Simulation summary

We ran r²SCAN on orthorhombic Ag2O4S(010) surface (t_film = 5.7 Å) and found that its surface energy is 0.36 J/m². When the (010) surface of Ga3AlAs2P2 (Cm) (9.8 Å film) is calculated with SevenNet-l3i5+D3(BJ) (machine-learned potential), the surface energy is 0.96 J/m².